r²SCAN + T-matrix and Boltzmann transport gives silicon at the zinc position (SiZn) in ZnSe (charge +2, no free-carrier scattering, 1e20 defects/cm³) (remark: this method missed its lab check on dopants that give free carriers; the defect's scattering is probably a little low) a mean defect-induced phonon scattering rate at 0.5 THz of 0.029 ns⁻¹, a mean defect-induced phonon scattering rate at 1 THz of 0.57 ns⁻¹, a mean defect-induced phonon scattering rate at 1.5 THz of 8.5 ns⁻¹, a mean defect-induced phonon scattering rate at 2 THz of 67 ns⁻¹ and a mean defect-induced phonon scattering rate at 3 THz of 79 ns⁻¹. RPBE on r²SCAN geometries gives Mo migration by the vacancy mechanism in RuSi [Pm-3m] (on Si's site, paired with a vacancy of Si) (remark: not checked against measurements; an upper bound; activation energies built on it missed their lab check) a barrier to long-range 3D migration of 2.86 eV and a maximum saddle-point energy of the dopant-moving jumps, with the lowest dopant–vacancy pair as zero of 2.08 eV. ωB97M-V/C-PCM//B3LYP-D4 predicts that the aqueous cleavage of the Si-O bond of SiF-O at a corner of the cage Si4O6, whose other corners bear H (a cluster model of SiO2) by water (helped by H3PO4) (3 further explicit waters, etchant at 1 mol/L, associative path) (remark: this method missed its lab check) has a free energy of activation ΔG<sub>act</sub> (25 °C, max. rise from reactants or any prior minimum) of 51.6 kJ/mol and a log10(k<sub>Eyring</sub>/s⁻¹) per bond at 25 °C with 1 mol/L etchant of 3.7. r²SCAN+rVV10 predicts that a 6-atom Al cluster on β-Si<sub>3</sub>N<sub>4</sub>(10-10) with 4.5 NH<sub>2</sub> and 4.5 NH per nm² (lowest flat-lying form) (remark: the flat form isn't level) has a shortest Al-Al bond length in the cluster of 2.57 Å, a d<sub>min</sub> to surface N of 2.00 Å, a q<sub>B</sub>(cluster) of 0.39 e, a net Hirshfeld spin moment of the cluster of 0.0 μB and an E<sub>adh</sub>, frozen free-cluster reference (positive = bound) of 3.36 eV. rev-vdW-DF2 on r²SCAN+rVV10 geometries gives the reaction Si-O + NH3 → Si-NH2 + H-O of one molecule with one Si-O bond in amorphous Y2Si2O7 (at one 1.67 Å bond picked as typical, with the attacked Si bonded to 4 O, and the leaving O to 2 Si at an angle of 123° to the bond) (remark: barely checked against measurements; a learned potential made the glass; other bonds change too; probably about 0.2 eV too low, to judge by coupled cluster on molecules; the search is unsure in glasses with a metal; includes the molecule's move from another atom, where it may react more easily) an E<sub>TS</sub> − E(lowest state of the molecule beside the bond) of 0.42 eV. r²SCAN ΔSCF on r²SCAN+rVV10 geometries predicts that an O atom (bonded to Ru) of intact adsorbed RuO4 on bare m-HfO<sub>2</sub>(001) surface (coverage 0.95 per nm²) (remark: not checked against measurements; the surface is metastable, as it has a lower form; a bond of the surface opens; less sure, as electrons probably drifted into a level that the hole pulls down) has an E<sub>B</sub>(O 1s) − E<sub>B</sub>(O 1s, O bonded to Ru in RuO<sub>4</sub> gas) of -1.51 eV and a final-state relaxation contribution to the O 1s chemical shift from oxygen bonded to ruthenium in the free RuO<sub>4</sub> molecule of -2.12 eV. rev-vdW-DF2//r²SCAN+rVV10 predicts that the etch step *GaBr + HBr(g) → *GaBr-Br + H (on 1 N), where Br is shared with Ga (HBr splitting its H-Br bond; once the site has reacted with 1 HBr) on clean GaN(10-10) (0.99 nm² cell) (remark: not checked against measurements; a barrierless path may exist; the molecule first splits at other atoms; the saddle may be that of another motion) has an activation energy relative to an intermediate of 0.33 eV and a TS energy relative to isolated reactants of -0.56 eV. r²SCAN+rVV10 predicts that rock salt ZnO with S on 8.33% of the anion sites (stress-free, Zn48O44S4 cell) has a cell volume per cation of 20.39 Å^3. harmonic transition-state theory on optB88-vdW//rev-vdW-DF2 gives CH<sub>3</sub>CHI* dissociation to CH<sub>2</sub>CHI* + H* at the (111) surface of copper (remark: the same calculation in rev-vdW-DF2 missed its lab check on barriers; only an estimate, as no saddle converged; further bonds break past the saddle) a log10 k<sub>fwd</sub> (s⁻¹) at 200 °C of -1.3, a log10 k<sub>fwd</sub> (s⁻¹) at 300 °C of 1.2, a log10 k<sub>fwd</sub> (s⁻¹) at 400 °C of 2.9 and a log10 of the backward rate constant in site⁻¹ s⁻¹ at 300 °C and unit coverages of 5.0. HSE06 on r²SCAN+rVV10 geometries predicts that a free-standing (100) slab of tetragonal (P42/nmc) Hf<sub>0.5</sub>Zr<sub>0.5</sub>O<sub>2</sub> with 8 cation layers (indexed on a 3.6 × 3.6 × 5.2 Å cell, Hf and Zr in alternate planes, with 1 × (3 O replaced by 2 N) on each face per 37 Å² cell) (remark: not checked against measurements; it may have no barrier to the lower form; only metastable; the k-mesh can miss a band edge) has an ionisation potential referenced to the higher of the two faces' vacuum levels of 6.19 eV, an ionization potential (IP) at the face with the lower vacuum level of 5.95 eV, a higher-vacuum-level-side electron affinity of 1.82 eV, an electron affinity of the surface with the lower vacuum level of 1.58 eV and a calculated band-gap energy (counting any surface states) of 4.37 eV. rev-vdW-DF2 on r²SCAN+rVV10 geometries predicts that the reaction Sr-O + H2 → Sr-H + H-O of one molecule with one Sr-O bond in SrTiO<sub>3</sub> in the amorphous state (at one 2.54 Å bond picked for a low transition state, with the attacked Sr bonded to 7 O, and the leaving O to 1 Ti and 3 Sr at angles of 100°, 104° and 146° to the bond) (remark: barely checked against measurements; a learned potential made the glass; other bonds change too; probably about 0.2 eV too low, to judge by coupled cluster on molecules; the search is unsure in glasses with a metal; reducing the cations instead may be far more favourable; includes the molecule's move from another atom, where it may react more easily; the attacked bond doesn't fully break) has an E<sub>TS</sub> − E(lowest state of the molecule beside the bond) of 0.27 eV. r²SCAN+rVV10 predicts that ZB GaN containing 8.33% lithium and 8.33% phosphorus (cation basis) (stress-free, one quasi-random Ga40Li4P4N48 cell) has an effective coordination number of Ga of 3.8, an average bond length of Ga of 1.933 Å, an effective coordination number of P of 3.7, an average bond length of P of 1.675 Å, an effective coordination number of Li of 3.8 and an average bond length of Li of 1.990 Å. transition-state theory on r²SCAN+rVV10 predicts that the reaction Ge-H* + GaMe3 → Ge-Me* + GaHMe2 (ligand's swap with surface hydrogen) on H-terminated Ge(100)-(2×1) with one H per dimer atom (1.28 nm² cell) (remark: not checked against measurements) has a log₁₀ of the rate of crossing the barrier from the gas, per free site, in s⁻¹, at p = 1 Torr and T = 100 °C of -10.2, a log₁₀ of the rate of crossing the barrier from the gas, per free site, in s⁻¹, at p = 1 Torr and T = 200 °C of -8.2, a log₁₀ of the rate of crossing the barrier from the gas, per free site, in s⁻¹, at p = 1 Torr and T = 300 °C of -6.9, a log₁₀ of the rate of crossing the barrier from the gas, per free site, in s⁻¹, at p = 1 Torr and T = 400 °C of -6.0, a log k (base 10, s⁻¹) referenced to the adsorbed state, T = 100 °C of -3.8 and a log k (base 10, s⁻¹) referenced to the adsorbed state, T = 200 °C of -0.5. DFT (r2SCAN) predicts that a substitutional iridium impurity (IrAu) in Au [Fm-3m] has an Ir Bader charge of 0.01 e, an atomic magnetic moment of iridium of 0 μB, a relaxation volume of -3.4 Å^3 and a minimum Ir-Au distance of 2.88 Å. transition-state theory on PBE0-D3(BJ) on r²SCAN+rVV10 geometries predicts that one Ar atom in TiSi<sub>2</sub>O<sub>6</sub> in the amorphous state (remark: not checked against measurements; a learned potential made the glass; uncertain by an order of magnitude or more; a real film may be far more permeable) has a log10 of the permeability coefficient in mol/(m·s·Pa) at infinite dilution and 25 °C, median over 5 simulation cells of -38.9, a log10 of the permeability coefficient in mol/(m·s·Pa) at infinite dilution and 200 °C, median over 5 simulation cells of -29.8, a log10 of the permeability coefficient in mol/(m·s·Pa) at infinite dilution and 400 °C, median over 5 simulation cells of -25.2 and a log10 of the permeability coefficient in mol/(m·s·Pa) at infinite dilution and 900 °C, median over 5 simulation cells of -20.5. ωB97M-V/C-PCM//B3LYP-D4 predicts that Si–O bond cleavage in SiH(CH<sub>3</sub>)<sub>2</sub>-OSiH<sub>3</sub> (silylated oxide or low-k film cluster model) by OH⁻ in aqueous solution (3 further explicit waters, etchant at 1 mol/L, associative path) (remark: this method missed its lab check) has a G(reactant complex) − G(separated reactants) at 25 °C of 47.4 kJ/mol, a ΔG<sub>TS1</sub> relative to the sum of the isolated reactants (Si–O bond making, T = 25 °C) of 53.8 kJ/mol, a free energy ΔG of the reaction intermediate referenced to infinitely separated reactants (adduct, 25 °C) of 37.0 kJ/mol, a ΔG‡(TS2) with respect to the separated reactants for Si–O bond scission at 25 °C of 47.1 kJ/mol and a ΔG(separated reactants → product complex) at 25 °C of 4.3 kJ/mol. HSE06-D3(BJ)//r²SCAN+rVV10 with a ωB97M-V cluster correction predicts that the etch step (*O)3SiF + HF(g) + H2O(g) → (*O)2SiF2 + *OH + H2O(g) (HF breaking the Si-O back bond, with H2O as the proton's relay) on α-SiO<sub>2</sub> (cristobalite) (101) functionalized with 4.9 NH<sub>2</sub> groups per nm² (1.63 nm² cell) (remark: not checked against measurements; a proton is already shared or passed in the adsorbed state; other bonds change too; the surface is metastable, as it has a lower form) has a total binding energy of the two coadsorbed reactants relative to the free molecules and surface (negative if bound) of -1.10 eV. LAK ΔSCF on r²SCAN geometries gives amorphous InGaZnO_x (In/Ga/Zn molar ratio 2/1/1) (defect-free) (remark: such values missed their lab check; a learned potential made the glass) a ΔΔE_B(O 1s − Ga 2p), site mean, relative to crystalline β-Ga<sub>2</sub>O<sub>3</sub>, averaged over 8 quenched samples of -0.36 eV, a Δ⟨BE(O 1s) − BE(Ga 2p)⟩ vs. crystalline β-Ga<sub>2</sub>O<sub>3</sub>, lowest of 8 quenched samples of -0.46 eV, a Δ(mean ΔBE O 1s − Ga 2p) vs crystalline β-Ga<sub>2</sub>O<sub>3</sub>, highest among 8 quenched samples of -0.24 eV, a 1-standard-deviation spread of the change in the mean oxygen 1s minus gallium 2p binding energy difference over 8 quenched samples of 0.07 eV, a shift of the mean BE(O 1s) − BE(In 3d) versus crystalline In<sub>2</sub>O<sub>3</sub>, averaged over 8 quenched samples of 0.03 eV and a change in the mean O 1s − In 3d binding-energy difference relative to crystalline In<sub>2</sub>O<sub>3</sub>, lowest of 8 quenched samples of -0.03 eV. r²SCAN ΔSCF on HSE06 geometries gives a Si atom (bonded to 3 O at 1.60 to 1.62 Å and 1 Si at 2.37 Å; 1.3 Å from the defect's centre; 4.1 Å into the amorphous SiO2 from the interface) at an O vacancy (charge 0; 3.1 Å into the amorphous SiO2 from the interface) in a stack of bilayer of a-Al<sub>2</sub>O<sub>3</sub> on top of a-SiO<sub>2</sub> (remark: atoms' shifts narrowly missed their lab check; one small model of the interface; the frozen core made Si's shifts 12% too large in test molecules) a XPS binding-energy shift of Si 2p from the same atom's defect-free value of -0.62 eV. r²SCAN on r²SCAN+rVV10 geometries gives a free-standing (001) film of 6 cation layers cut from tetragonal (P42/nmc) ZrO2 (indexed on a 3.6 × 3.6 × 5.2 Å cell, with 1 × (O added as a peroxide) on each face per 26 Å² cell) (remark: not checked against measurements; the bare film is only metastable) an adsorption energy per O atom as peroxide, relative to the bare film and O<sub>2</sub> (negative if favorable) of 0.054 eV. hybrid DFT (HSE06) predicts that a chlorine–magnesium defect pair (ClC–MgSi) in 4H-SiC (4H polytype, charge 0, spin 1/2, on the hexagonal site of C and the quasi-cubic site of Si, about C1 symmetry, nucleus: Cl with 3 Si at 2.21 to 2.47 Å and 1 Mg at 2.32 Å, part of the defect, 2.47 Å from the atom with the most spin) (remark: the sign means little, as η is near 1) has an eQV_zz/h for ³⁵Cl of 18.5 MHz and a quadrupolar asymmetry parameter η<sub>Q</sub> of 0.94. PBEsol on HSE06 geometries gives a boron–fluorine defect pair (BMg–FO) in MgO (charge +1, spin 1/2, about Cs symmetry, nucleus: F with 5 Mg at 2.00 to 2.20 Å, part of the defect, 2.75 Å from the atom with the most spin) (remark: in a test radical the isotropic part was over 25% off the all-electron value) an a<sub>iso</sub>(¹⁹F) of 460 MHz and a ¹⁹F dipolar hyperfine coupling T (A∥ = A<sub>iso</sub> + 2T) of 25.2 MHz. DFT (PBEsol) gives Zr-doped wurtzite AlN with Zr on 6.25% of cation sites and charge-compensating vacancies on 2.08% of cation sites ((0001) film at -3% biaxial strain, one quasi-random Al44Zr3N48 cell, uniform polarization reversal through the layered hexagonal structure) (remark: not checked against measurements) a ferroelectric switching barrier of 511.9 meV per formula unit, a ΔE(reversed − initial), same dopant site occupancy of 0.2 meV per formula unit and a P<sub>s</sub> = ΔP/2 along the c axis of 141.8 μC cm⁻². PBE0-D3(BJ) on r²SCAN+rVV10 geometries predicts that the reaction Si-O + HF → Si-F + H-O of one molecule with one Si-O bond in Na<sub>2</sub>Si<sub>2</sub>O<sub>5</sub> in the amorphous state (mean over 3 typical bonds) (remark: barely checked against measurements; a learned potential made the glass; probably about 0.2 eV too low, to judge by coupled cluster on molecules; the search is unsure in glasses with a metal; includes the molecule's move from another atom, where it may react more easily; at some sites a higher saddle may lie on the way) has an E<sub>TS</sub> − E(lowest state of the molecule beside the bond) of 1.53 eV. DFT (PBEsol) predicts that the band of the antisymmetric Hf-Cl stretch of Cl bonded to Hf (one mode per cell) at the reacting site after the step HfCl4 → HfCl3* + Cl* on bare (001) surface of monoclinic WO<sub>3</sub> (1.1 nm² cell) (remark: such values missed their lab check in r2SCAN+rVV10; the product may have lower forms) has an ω<sub>harm</sub> of 396 cm⁻¹. rev-vdW-DF2 gives the reaction CH<sub>3</sub>CH<sub>2</sub>OH* → CH<sub>3</sub>CHOH* + H* on Ru(0001) precovered with 0.6 p-cymene per nm² (1.59 nm² cell, cymene: p-cymene) (remark: this method missed its lab check on clean surfaces' barriers; any barrier to entering the layer is left out) a saddle-point energy with respect to the gaseous reactant of -0.10 eV. ωB97M-V//ωB97X-D3(BJ) gives gaseous W(CO)5(py) (name: pentacarbonyl(pyridine)tungsten) a proportion of C 2p character in the extra electron's orbital in the optimised anion structure of 70 %, a proportion of N 2p character in the extra electron's orbital in the optimised anion structure of 26 % and a r<sub>rms</sub> of the extra electron's orbital in the relaxed anion of 2.2 Å. RPBE//rev-vdW-DF2 predicts that scission of surface-bound CNH into surface-bound NH and a carbon adatom on the Al/Ru termination of RuAl(110) has an activation energy from the adsorbed reactant of 1.17 eV. DFT (PBEsol) gives the band of the O-H stretch of OH bonded to Ga (the lower in wavenumber of 2 such; one mode per cell) at the reacting site after the step O-GaMe2* + H2O → O-GaMe(OH)* + CH4 (earlier: GaMe3 binds at O-H and loses Me as CH4) on amorphous InGaZnO4 with 6.9 OH per nm² (1.2 nm² cell) (remark: such values missed their lab check in r2SCAN+rVV10; one small patch, and a learned potential made the glass; the product may have lower forms) an ω<sub>harm</sub> of 3613 cm⁻¹. transition-state theory on r²SCAN+rVV10 predicts that the ligand transfer F* + ZrCl4 → Cl* + ZrFCl3, which hands Cl to a top La atom (originally bonded to 9 F) on LaF3(0001) (1.33 nm² cell) (remark: this method missed its lab check on barriers; a higher saddle may lie on the way; a lower path may exist; the products lie above the transition state) has a common logarithm of the elementary-step rate constant in s⁻¹ at 150 °C, referenced to the adsorbed state of 5.4, a common logarithm of the elementary-step rate constant in s⁻¹ at 250 °C, referenced to the adsorbed state of 6.8 and a common logarithm of the elementary-step rate constant in s⁻¹ at 350 °C, referenced to the adsorbed state of 7.7. r²SCAN+rVV10 gives a shorted MIM capacitor with a wurtzite Al<sub>0.67</sub>Sc<sub>0.33</sub>N(0001) dielectric and Pt(111) electrodes (8 cation planes thick, ordered alloy with zigzag chains of the rarer cation, fcc Pt strained to fit the film, abrupt single-domain model, with Nb in place of the metal of the electrode's first plane at its top interface, polarized toward the top interface, planes counted from the interface that the polarization points away from) (remark: not checked against measurements; an electrode reconstructed) a local density of states at the Fermi energy in cation plane 1 of 0.021 per eV per cation, a local density of states at the Fermi energy in cation plane 2 of 0.0031 per eV per cation, a local density of states at the Fermi energy in cation plane 3 of 0.00034 per eV per cation, a local density of states at the Fermi energy in cation plane 4 of 7.3e-05 per eV per cation, a local density of states at the Fermi energy in cation plane 5 of 0.00018 per eV per cation and a local density of states at the Fermi energy in cation plane 6 of 0.00069 per eV per cation. PBEsol on r²SCAN geometries gives dissolved Hf in TiN [Fm-3m] (rich limits set by the pure elements or spontaneous vacancies, ignoring other compounds) (remark: the same calculation in r2SCAN missed its lab check) an equilibrium E<sub>a</sub> for Ti-vacancy-assisted diffusion from the ground-state site, Ti-rich of 7.17 eV and a Q (V_Ti mechanism, equilibrium, N-rich, from the most stable site) of 4.63 eV.